Simulation summary

[r²SCAN] WSr2O5 (P2_1/c): volume = 13.8 Å³/atom